Within r2SCAN meta-GGA, B bound to a monovacancy in Ta (Im-3m) (B adjacent to 9 Ta) is found to have a QTAIM atomic charge q(B) of -1.22 e and a V_Bader(B) of 14.8 Å^3.
Interstitial B in TaSi2 (P6222) (most stable site, B next to 4 Si and 4 Ta) was studied in r2SCAN meta-GGA, where its QTAIM atomic charge q(B) equals -2.18 e and its V_Bader(B) equals 12.8 Å^3.